Task: estimate the PET-MAD-S 1.6+D3(BJ) (machine-learned potential) result for Rb2AgCuTe2 (P-6m2).
Answer: elastic modulus C44 15.54 GPa, VRH Poisson's ratio 0.246, polycrystalline P-wave velocity 3.204 km s⁻¹, transverse sound velocity vt of the polycrystalline aggregate 1.858 km s⁻¹ and ΘD (elastic) 193.7 K

Q: What does DFT-r2SCAN give for ordered Mg1.25Cd0.75C (P-43m) (remark: doubtful: the cell and its end members may not have kept one structure)?
A: The Mg2C–Cd2C mixing energy (Fm-3m endmembers as reference) is -26.96 meV per atom.